Simulation summary

* AgCuFe<sub>2</sub>O<sub>4</sub> (space group #187): PET-OMat-S (machine-learned potential) shear modulus (Hill average) 71.10 GPa, Young's modulus (Hill average) 180.8 GPa, elastic constant C11 261.8 GPa, elastic constant C12 48.60 GPa, elastic constant C13 47.60 GPa, elastic constant C33 392.4 GPa